First-principles data

CH<sub>3</sub>C(C)C(CH)CH<sub>3</sub>(ads) → CH<sub>3</sub>C(C)C(C)CH<sub>3</sub>(ads) + H(ads) on the Ru(10-11) surface by rev-vdW-DF2 (remark: this method missed its lab check) → activation energy from the adsorbed reactant 0.43 eV